Simulation summary

compound; space group; system; functional; remark; result
In-doped Zn2SnO4 (P4122) with 3.12% of the Zn sites substituted (7.7×10²⁰ cm⁻³); -; charge-neutral periodic doping, site bonded to 6 oxygen atoms, cell fixed to the undoped r2SCAN lattice, dopant site symmetry 2, no spin-orbit interaction; DFT (r2SCAN); "not checked against measurements; another form is close in energy, and other methods may prefer it"; Fermi level relative to the conduction band minimum 0.966 eV
hydroxyl-terminated α-Al2O3(0001) (15.3 μ-OH/nm²); -; "band of the rock of CH3 bonded to Si (mixed with the bend of OH bonded to two Al; the highest in wavenumber of 3 such; 3 modes per cell) at the reacting site before the step O-SiMe3* + ZnEt2 → O-ZnEt* + SiMe3Et (earlier: SiMe3(NMe2) binds at O-H and loses NMe2 as HNMe2), slab model with a cell area of 1.4 nm²"; DFT (PBEsol); not checked against measurements; IR intensity per cell with the field normal to the surface 9.5 km/mol
amorphous SiO2 with 4.1 F per nm²; -; "C atom (bonded to 3 H and C; one of 6 alike) of intact adsorbed Mo(NtBu)2(NMe2)2, coverage 0.69 per nm²"; HSE06 ΔSCF on r2SCAN+rVV10 geometries; "not checked against measurements; one small patch, and a learned potential made the glass; the surface is metastable, as it has a lower form"; core-level C 1s binding-energy shift (relative to C bonded to 3 H and C in gaseous Mo(NtBu)2(NMe2)2) 0.78 eV
orthorhombic AlCu3; #59; freestanding 0.47-nm-diameter nanowire oriented along the [100] direction, stoichiometry Al2Cu4, 6 atoms per cell along the wire, b longer than a, T = 300 K, current ∥ wire axis; RPBE on rescaled r2SCAN geometries; not checked against measurements; "ballistic conductance G with a rigid -0.2 eV shift of the Fermi level 3.99 G₀; ballistic conductance G with a rigid -0.1 eV shift of the Fermi level 4.00 G₀; ballistic conductance G with a rigid +0.1 eV shift of the Fermi level 4.10 G₀; ballistic conductance G with a rigid +0.2 eV shift of the Fermi level 3.17 G₀"